Simulation summary

Compound	System	Theory	Remark	Result
pristine Mo(110)	reaction MoO2Cl2 → MoO2Cl* + Cl* at a full inhibitor layer of 1,3-dimethylimidazol-2-ylidene (bound by IMe → C5H7N2* + ½ H2; 2.6 per nm²), cell footprint 1.54 nm²	optB88-vdW//r2SCAN+rVV10	not checked against measurements; the inhibitors move aside, over an unknown barrier	reaction energy (from the separated reactants to the adsorbed products) -3.24 eV
reaction RuO(dmbd)* → Ru(dmbd)* + O* on Ru(0001)	dmbd: 2,3-dimethylbutadiene	optB88-vdW//rev-vdW-DF2	this method puts whole depositions too far uphill	reaction energy (each species adsorbed separately) -0.59 eV
amorphous SiO2 with 4.1 OH per nm²	reaction [C5H9O2]* + Mo(CO)6 → [C5H9O2]Mo(CO)5* + CO at a full inhibitor layer of pivalic acid (bound by tBuCOOH + OH* → C5H9O2* + H2O; 2.8 per nm²), less one molecule per cell,, 1.45 nm² cell	HSE06-D3(BJ)//r2SCAN+rVV10	not checked against measurements; one patch of a glass that a learned potential made; the slab has a lower form	reaction energy (from the separated reactants to the adsorbed products) 0.28 eV
CH3C(O)CHCHCHCH(ads) → CH3C(O)CHCHCHC(ads) + H(ads) on the Rh(211) surface	-	rev-vdW-DF2	not checked against measurements	reaction energy (each species adsorbed separately) -0.60 eV